Computed values

According to PET-OMAD-S (machine-learned potential), monoclinic InGaB6N4P4 (No. 8) (remark: doubtful: the cell and its end members may not have kept one structure) has a ΔH_mix relative to GaB3N2P2 (Cm) and InB3N2P2 (Cm) of 15.23 meV per atom.